rearranged form of bare β-Ga2O3(010), recoil ejection of Ga from the surface, kick 50° from the outward normal at a random open azimuth to the Ga atom, which has 4 Ga-O bonds to the surface and lies 0.29 Å below the highest atom, 1.37 nm² cell at 0 K by DFT (r2SCAN) (remark: not checked against measurements) => E$_{removal}$ (neutral Ga to infinite separation, unrelaxed) 11.19 eV
H$_{2}$(ads) → 2 H(ads) on Mo(110) with 6.2 preadsorbed I atoms per nm², supercell area of 1.12 nm² by optB88-vdW//rev-vdW-DF2 (remark: the same calculation in rev-vdW-DF2 missed its lab check on clean surfaces' barriers) => forward activation barrier from the adsorbed reactant 0.09 eV, reverse activation barrier from the separately adsorbed products 1.07 eV, apparent activation barrier, referenced to the gas-phase reactant -0.03 eV, ΔE$_{a}$,app (covered − clean), with gas-phase reference states 0.23 eV
bare Pd(111) slab, surface Pd atom (bonded to H and 9 Pd; level with the adsorbate-free surface's top heavy atom; one of 5 alike) beside reacted SiH2Cl2 (split into Cl2Si (on Pd) and 2 × H (on Pd)), at a coverage of 0.95/nm² by r²SCAN on r²SCAN+rVV10 geometries (remark: other products may be lower) => net Bader charge of the palladium atom in the ground state 0.01 e, Bader charge on core-ionised Pd, counting the hole's positive charge 0.19 e, difference between the highest and lowest initial-state Pd 3d5/2 shifts of like atoms 0.10 eV
Zr4Al3 [P6/mmm], interstitial N next to a vacancy of Zr, vacancy on the 2d Zr site by PBEsol + defect scattering theory (remark: not checked against measurements; probably only metastable against splitting into two defects) => isotropic average of the dilute-limit defect resistivity per at.% 56.9 μΩ cm per at.%
P-on-S substitutional defect in suspended monolayer 2H-MoS$_{2}$ subjected to 4% equibiaxial tension by r²SCAN+rVV10 (remark: the carrier is lower when delocalised; such values missed their lab check) => donor level (+/0) above E$_{v}$ -0.72 eV, donor level (+/0) below E$_{c}$ 1.60 eV, (+1/0) transition level referenced to vacuum -6.63 eV
HfSiO$_{4}$ [I4$_{1}$/amd], Sn dopant on a Hf site, spin state with total moment 0 μB for defect charge 0 and 1 μB for defect charge -1 by DFT (r2SCAN) (remark: one charge is never the lowest (negative U); such energies were too low in their lab check) => vertical photoluminescence energy for electron capture at charge 0 0.26 eV, vertical optical ionization energy, electron to the conduction band, initial charge state -1 2.89 eV, vertical emission energy for radiative hole capture at charge state -1 3.10 eV, vertical valence-band-to-defect transition energy, initial charge 0 5.74 eV
clean monoclinic ZrO$_{2}$($\bar{1}$11) surface, Cl atom (bonded to Cl, and to Zr of the surface) of intact adsorbed Cl2, at a coverage of 0.75/nm² by HSE06 ΔSCF on r²SCAN+rVV10 geometries (remark: not checked against measurements; at best metastable, as a reacted form is lower; less sure, as electrons probably drifted into a level that the hole pulls down) => chemical shift ΔE$_{b}$ of the chlorine 2p3/2 binding energy relative to chlorine bonded to chlorine in Cl$_{2}$ vapour -1.42 eV
amorphous oxide with a metal composition of In:Ga:Zn = 1:3:6, O atom (bonded to 1 In, 1 Ga and 2 Zn; 3.69 Å from the defect) at interstitial H (charge +1; as a hydroxyl; nearest metals Ga at 2.4 Å, Ga at 2.5 Å, Zn at 2.6 Å, Zn at 2.7 Å and Ga at 2.9 Å) by LAK on r²SCAN geometries (remark: such values missed their lab check; a learned potential made the glass) => electric quadrupole coupling constant C_Q of the O-17 nucleus 4.51 MHz
α-cristobalite SiO$_{2}$(101) with a single-silanol density of 4.9 nm⁻², reaction O-GaEt(OH)* + H2O → O-Ga(OH)2* + C2H6 (co-reactant's ligand exchange; following O-H* + GaEt3 → O-GaEt2* + C2H6 and then O-GaEt2* + H2O → O-GaEt(OH)* + C2H6; the grafted Ga is bonded to one O and one OH of the surface), cell area 1.63 nm² by HSE06-D3(BJ)//r²SCAN+rVV10 (remark: not checked against measurements; includes a rearrangement of the surface) => E(pre-reaction complex) − E(surface) − E(gas-phase reactant) -1.00 eV
the second intermediate in the aqueous cleavage of the Si-H bond of SiH-H on an edge of a ten-atom cage cut from silicon and capped with H, as on a (100) face (a cluster model of silicon) by OH⁻ with N(CH3)4⁺, 3 further explicit waters, etchant at 1 mol/L, its parts already together, associative path; at this point: with the bond broken and a new group on the center by B3LYP-D4/C-PCM => distance between the central Si and the leaving H 3.471 angstrom, Si-O bond length (entering group) 1.652 angstrom, angle of the new bond relative to the bond to the leaving group 35 degrees
AlSb [F-43m], recoiling Al atom, bonded to 4 Sb, 144-atom cell at 0 K, kicked along [0.34 0.92 -1], 49° from pointing at a bonded neighbour, on a line that passes 1.1 Å from the Al atom 4.2 Å ahead, one trajectory after a recoil of 7.57 eV by DFT (r2SCAN) (remark: not checked against measurements) => maximum potential energy along the trajectory relative to the perfect crystal 6.61 eV
perovskite BaTiO$_{3}$ with 1 Ba replaced by Na and 1 O by F in a supercell of 8 formula units, lowest-energy configuration found, zero stress, space group P1, pseudocubic axes a ≤ b ≤ c, single-domain response at 0 K and constant strain by DFT (PBEsol) (remark: the same calculation in r2SCAN+rVV10 missed its lab check; functionals give different space groups; seems to include a switch that may be irreversible; the cell is polar, so this may be a frozen ferroelectric's response) => dielectric constant along a between fields of ±1 MV/cm 214, dielectric polarisation induced along a by a 1 MV cm⁻¹ field in the lower-permittivity sense 18.42 μC cm⁻², dielectric energy density under 1 MV/cm applied in the less polarizable sense along a 4.97 J/cm³, a-axis polarisation induced by a field of 1 MV/cm in the more polarisable sense 19.35 μC cm⁻², energy storage density at 1 MV/cm along the a axis, in the softer sense 4.58 J/cm³
glassy SiO_x at x = 1.75 (Si$_{40}$O$_{70}$ structural model), reaction Si-O + HBr → Si-Br + H-O of one molecule with one Si-O bond, for a single 1.65 Å bond selected for its low transition-state energy, attacked Si coordinated by 3 O and 1 Si, leaving O by 2 Si, Si–O–Si angle 135° by PBE0-D3(BJ) on r²SCAN+rVV10 geometries (remark: barely checked against measurements; the glass is a bond-switching model; probably about 0.2 eV too low, to judge by coupled cluster on molecules) => barrier height ΔE‡ relative to the infinitely separated molecule and glass 0.28 eV, activation energy relative to the molecule's lowest-energy state next to the bond 0.46 eV
O$_{2}$/H$_{2}$S-precovered zinc-blende ZnS(110) (one H$_{2}$S per top Zn, 33% split into SH and H), coverage 0.82 per nm², reacted: split into OH2 (with H2 from the surface, on Zn) and O (on S), 1 O-O bond opened by r²SCAN+rVV10 (remark: not checked against measurements; other products may be lower) => reactive chemisorption energy, gas-phase reference (negative = exothermic) -2.88 eV
CHF3 adsorbed on bare MgO(100), coverage 0.71 per nm², intact by rev-vdW-DF2//r²SCAN+rVV10 (remark: not checked against measurements) => adsorption energy, negative when adsorption is favourable -0.23 eV
NiCl2 adsorbed on Al-terminated Ni2Al3(10-11) by RPBE//rev-vdW-DF2 (remark: the same calculation in rev-vdW-DF2 missed its lab check on binding energies) => harmonic Gibbs free energy of adsorption at 10 Pa and 200 °C -3.28 eV, harmonic Gibbs free energy of adsorption at 10 Pa and 300 °C -3.02 eV, harmonic Gibbs free energy of adsorption at 10 Pa and 400 °C -2.76 eV
aqueous Ge-O scission with H$_{3}$PO$_{4}$ as the etching species (Ge(OGeH$_{3}$)$_{2}$(OH)-OGeH$_{3}$ cluster for GeO$_{2}$), 3 added explicit waters, c(etchant) = 1 mol/L, along the associative path by ωB97M-V/C-PCM//B3LYP-D4 (remark: this method missed its lab check) => ΔG(separated reactants → reactant complex) at 25 °C 5.8 kJ/mol, free energy of the Ge–O bond-forming transition state TS1 relative to the isolated reactants at 25 °C 14.1 kJ/mol, Gibbs free energy at 25 °C of adduct intermediate Int1 referenced to the infinitely separated reactants 5.0 kJ/mol, Gibbs energy ΔG at 25 °C of transition state 2 (2 hydrogen transfers) referenced to infinitely separated reactants 45.6 kJ/mol, Gibbs free energy change from the separated reactants to the second intermediate, an adduct, at 25 °C 16.8 kJ/mol, Gibbs free energy of TS3 (Ge-O bond cleavage) relative to the separated reactants at 25 °C 28.8 kJ/mol
cubic BAs [F-43m], Be on B's site next to Si on B's site, in its lowest form at each charge by DFT (r2SCAN) (remark: not checked against measurements) => V$_{rel}$ (q = 0) 19.2 Å³, lower bound over defect orientations of the formation energy change per unit tensile biaxial strain in the (001) plane, defect charge 0 -264 meV/%, (dE_f/dε_∥)_max over orientations, (001) biaxial strain, tension positive, q = 0 -251 meV/%, rate of change of the formation energy with uniaxial-stress tensile strain along [110], q = 0, lowest value over orientations -130 meV/%, maximum ∂E$_{form}$/∂ε over orientations, uniaxial tension along [110] with lateral relaxation, charge state 0 -117 meV/%
CH$_{2}$C(O)O on Ir(100) by rev-vdW-DF2 => d$_{min}$(C–Ir), adsorbate C to surface Ir 2.15 angstrom, d$_{min}$(O–Ir), adsorbate O to surface Ir 2.09 angstrom, d(C–H) in the adsorbate 1.09 angstrom, carbon–carbon bond length in the adsorbate 1.45 angstrom, max. C-O bond length (adsorbate) 1.35 angstrom
amorphous oxide with a metal composition of In:Ga:Zn = 2:3:1, O atom (bonded to 1 In and 2 Ga; to 2 In and 2 Ga without the defect; 3.85 Å from the defect) at an O vacancy (charge +2; the missing O was bonded to 2 In and 1 Ga; nearest metals In at 2.1 Å, In at 2.4 Å, Ga at 2.8 Å, Ga at 3.1 Å and Zn at 3.3 Å) by LAK on r²SCAN geometries (remark: such values missed their lab check; a learned potential made the glass; includes a lasting rearrangement of the glass) => electric quadrupole coupling constant C_Q of the O-17 nucleus 4.69 MHz
4H-SiC [P6$_{3}$mc], Mo dopant on a Si site, 4H polytype, charge +1, spin 1/2, on the quasi-cubic site of Si, about Cs symmetry, nucleus: Mo with 4 C at 1.97 to 2.01 Å, part of the defect and with the most spin by hybrid DFT (HSE06) (remark: transition-metal guests' couplings missed their lab check; the orbital term is left out, and may be large) => principal value of A(⁹⁵Mo) smallest in magnitude 30.3 MHz, principal value of A(⁹⁵Mo) second largest in magnitude 30.3 MHz, ⁹⁵Mo HFC tensor principal component (largest in magnitude) 110 MHz, core-polarisation component of the molybdenum-95 isotropic hyperfine interaction 15.7 MHz
PtAl2 [Fm-3m], randomly placed Al vacancies, 5.8 per 100 lattice sites, or 9% of the Al sites by r²SCAN on PBEsol geometries (remark: the lattice partly rebuilt itself on relaxing; a cell changed shape, which a film might not allow) => DOS at E$_{F}$ 0.35 states/(eV atom)
amorphous In-Zn mixed oxide with a molar In-to-Zn ratio of 1:3, O atom (neighbours Zn at 1.92 Å (which has 4 O), Zn at 1.93 Å (4 O), Zn at 1.96 Å (3 O), Zn at 1.97 Å (4 O); 2.51 Å from the defect) at an O vacancy holding two H (charge 0; as two H on metals; the missing O was bonded to 1 In and 3 Zn; nearest metals In at 2.0 Å, Zn at 2.1 Å, Zn at 2.1 Å, Zn at 2.3 Å and In at 3.3 Å) by r²SCAN ΔSCF (remark: not checked against measurements; a learned potential made the glass) => O 1s XPS binding energy shift vs. the mean over O atoms in the defect-free film -0.41 eV
the aqueous cleavage of the Si-O bond of Si(OSiH3)3-OSiH3 (a cluster model of SiO2) by two HF, 3 further explicit waters, etchant at 1 mol/L, its parts already together, associative path by ωB97M-V/C-PCM//B3LYP-D4 (remark: this method missed its lab check; the change with temperature is unreliable) => log10 of the Eyring rate constant per bond (s⁻¹) at 80 °C and 1 M preassociated etchant -0.5